DFT results

trigonal Li₂Ta₂Se₃S (space group P3m1) by DFT-r2SCAN -> ρ 7.69 g cm⁻³, energy relative to competing phases 8 meV atom⁻¹, E_coh 4.92 eV/atom
AlB2-type yttrium diboride by DFT-r2SCAN -> ρ 5.04 g cm⁻³, energy relative to competing phases -5 meV atom⁻¹, E_coh 6.13 eV/atom, DOS at the Fermi level 0.28 per eV per atom [lab value: density = 5.05 g/cm³ (AlB2 type, calculated from the unit cell)]
alpha-zirconium nitride chloride by r2SCAN+rVV10 -> ρ 3.96 g cm⁻³, E_coh 6.16 eV/atom
Gd3GaN (space group Pm-3m) by DFT-r2SCAN -> ρ 8.33 g cm⁻³, energy relative to competing phases -9 meV atom⁻¹, E_coh 4.95 eV/atom, DOS at the Fermi level 0.31 per eV per atom
trigonal CaAl₂C₂ (space group P3̄m1) by DFT-PBE -> ρ 2.99 g cm⁻³, energy relative to competing phases -18 meV atom⁻¹, E_coh 5.12 eV/atom
NiZrS2 (space group C2/m) by r2SCAN+rVV10 -> ρ 5.25 g cm⁻³, E_coh 5.61 eV/atom, DOS at the Fermi level 0.06 per eV per atom
cubic Li₂MnGe (space group F4̄3m) by DFT-r2SCAN -> ρ 3.97 g cm⁻³, E_coh 2.89 eV/atom
Li10Ni2Pt3Sb5 (space group C2) by DFT-r2SCAN -> ρ 7.61 g cm⁻³, energy relative to competing phases 25 meV atom⁻¹, E_coh 3.38 eV/atom, DOS at the Fermi level 0.34 per eV per atom
(C4H6N2Br)Br (space group P21/m) by r2SCAN+D4 -> ρ 1.99 g cm⁻³, energy relative to competing phases 265 meV atom⁻¹
Ac2NiCoO6 (space group P4/mmm) by DFT-r2SCAN -> ρ 9.35 g cm⁻³, energy relative to competing phases 11 meV atom⁻¹, E_coh 5.86 eV/atom, DOS at the Fermi level 0.10 per eV per atom
Rb3Lu3Te2S4 (space group P-3m1) by r2SCAN+rVV10 -> ρ 5.60 g cm⁻³, energy relative to competing phases 59 meV atom⁻¹, E_coh 4.68 eV/atom
hexagonal La₂Ga₂I (space group P6₃/mmc) by DFT-PBE -> ρ 6.33 g cm⁻³, energy relative to competing phases -16 meV atom⁻¹, E_coh 3.94 eV/atom, DOS at the Fermi level 0.43 per eV per atom
tetragonal La₂O₂Cl (space group P4/nmm) by r2SCAN+rVV10 -> ρ 5.17 g cm⁻³, energy relative to competing phases 25 meV atom⁻¹, E_coh 6.47 eV/atom, DOS at the Fermi level 0.23 per eV per atom
CaCr2F10 (space group C2) by r2SCAN+U -> ρ 2.89 g cm⁻³, energy relative to competing phases 11 meV atom⁻¹
cubic Sr₃SbBr₃ (space group Pm3̄m) by r2SCAN+rVV10 -> ρ 3.98 g cm⁻³, energy relative to competing phases 17 meV atom⁻¹, E_coh 3.89 eV/atom
monoclinic mercuric iodide (HgI₂) (space group C2/m) by r2SCAN+D4 -> ρ 6.07 g cm⁻³ [lab value: HgI2 (α (red, tetragonal), P42/nmc): density = 6.37 g/cm³]